First-principles data

With r2SCAN, we obtain for Mn3Ni3As2P [P-62m] (remark: metallic, and in good metals electrons carry most of the heat) a bulk modulus divided by modulus of rigidity of 2.00, a longitudinal acoustic velocity of 5.25 km s⁻¹, a shear wave velocity of 2.87 km s⁻¹, a vm of 3.21 km s⁻¹, a Debye temperature θD of 405 K and a κL,min of 1.1 W m⁻¹ K⁻¹.
With r2SCAN, we obtain for Cu₂GaF₆ [#58] a formation energy per atom of -2.13 eV per atom.